crystal; symmetry; case; functional; remark; result
hydrogen-covered germanium (111) surface; -; "reaction SnCl4(g) + H* → SnCl3* + HCl(g) (exchange with a surface group; the two bonds swap partners) at a surface Ge atom, 1.25 nm² cell"; transition-state theory on rev-vdW-DF2//r²SCAN+rVV10; "not checked against measurements; a lower path may exist"; "log10 of the gas-surface reaction rate in s⁻¹ per free site at a reactant gas pressure of 1 Torr and 300 °C -6.8; log10 of the gas-surface reaction rate in s⁻¹ per free site at a reactant gas pressure of 1 Torr and 400 °C -5.4; log10 of the gas-surface reaction rate in s⁻¹ per free site at a reactant gas pressure of 1 Torr and 500 °C -4.4; log10 of the rate constant in s⁻¹ from the adsorbed state at 300 °C 2.1; log10 of the rate constant in s⁻¹ from the adsorbed state at 400 °C 3.7; log10 of the rate constant in s⁻¹ from the adsorbed state at 500 °C 4.9"
glassy TiO₂; -; reaction Ti-O + H2O → Ti-OH + H-O of one molecule with one Ti-O bond, at one 1.82 Å bond picked for a low product, with the attacked Ti bonded to 5 O, and the leaving O to 2 Ti at an angle of 146° to the bond; PBE0-D3(BJ) on r²SCAN+rVV10 geometries; a learned potential made the glass; "calculated E_LUMO − E_HOMO at Γ for the starting cell without the molecule 4.96 eV; calculated HOMO–LUMO gap of the reactant-complex cell at Γ 4.89 eV"
MFM capacitor at V = 0 (film: Pca21 Hf₀.₅Zr₀.₅O₂ (111), both electrodes: Ti (0001)); -; 6 cation planes thick, ordered alloy, hcp Ti strained to fit the film, abrupt single-domain model, polarization counted from cubic fluorite; PBEsol with a finer k-mesh on r²SCAN+rVV10 geometries; "the same calculation in r2SCAN+rVV10 missed its lab check; the electrode is strained by up to 7.9%; an electrode reconstructed; includes any change in the interface's bonding"; switching-induced shift of the electron injection barrier (P away from minus toward the electrode) -0.10 eV
wurtzite-structure AlN containing 8.33 at.% magnesium and 8.33 at.% silicon relative to total cations; -; (0001) film at -3% biaxial strain, one quasi-random Al40Mg4Si4N48 cell; DFT (LDA); not checked against measurements; piezoelectrically stiffened longitudinal sound velocity along the c axis 11.46 km s⁻¹
4H-SiC; P63mc; vacancy of C next to a vacancy of Si, 4H polytype, charge -2, on the Si site with 4 C at 1.88 to 1.89 Å and the C site with 4 Si at 1.88 to 1.90 Å; DFT-r2SCAN; the vacancy's electrons may be shared out unevenly; "Si Bader charge (mean of 3 atoms, 2.4 Å from defect centre) 2.13 e; C Bader charge (mean of 3 atoms, 2.5 Å from defect centre) -2.61 e; Bader charge of one C atom 3.2 Å from the defect center -2.71 e; Si Bader charge (mean of 6 atoms, 3.2 Å from defect centre) 2.74 e; Si Bader charge (mean of 3 atoms, 3.8 Å from defect centre) 2.74 e"
3C-SiC (space group F-43m) doped with 1.8×10²¹ cm⁻³ N occupying 3.7% of the C sites; -; periodic array of neutral dopants, at the undoped r2SCAN lattice, no spin-orbit coupling; HSE06 on r²SCAN geometries; this method missed its lab check; "Fermi level position with respect to the valence band edge (EF − Ev) 2.887 eV; electron conductivity effective mass 0.368 mₑ; unscreened Drude plasma energy 2.59 eV"
pristine Mo(110); -; "O atom (bonded to C, and to 2 Mo of the surface; one of 2 alike) of intact adsorbed CoCp(CO)2, coverage 0.89 per nm²"; r²SCAN on r²SCAN+rVV10 geometries; -; "Bader effective charge of oxygen in the ground state -1.16 e; Bader charge of O with the core hole (hole charge included) -0.77 e; Bader electrons gained by the adsorbate upon core-hole creation (overestimates the charge transfer) 0.81"
an isolated pair of neutral Ar and Sb atoms; -; lowest electronic state found, classical scattering by the repulsive part of the potential, by centre-of-mass energy; scalar-relativistic LDA; not checked against measurements; "momentum-transfer cross section at 100 eV 4.64 Å²; momentum-transfer cross section at 300 eV 2.73 Å²; momentum-transfer cross section at 1000 eV 1.39 Å²; momentum-transfer cross section at 3000 eV 0.678 Å²"